rhombohedral CoRu2 [R-3m], double counting: fixed, bands: pbesol, kelvin: 600 by PBEsol+DMFT at 600 K with a fixed double counting -> magnetic-ion character at the poorer band edge in DMFT, set to 0 if gapless or if a wide band determines the gap 0.00 %
ZrMnOs [Imma] by r2SCAN -> modulus of elasticity in shear 84 GPa, modulus of elasticity 217 GPa